Simulation summary

* tetragonal CdAt₂ (I4̄2d): DFT-HSE06 single-crystal elastic constant C13 5.05 GPa, single-crystal elastic constant C33 10.11 GPa, single-crystal elastic constant C44 5.59 GPa, Poisson's ratio (Hill) 0.229, polycrystalline longitudinal elastic wave velocity vl 1.220 km/s, transverse elastic wave velocity in the polycrystal 0.723 km/s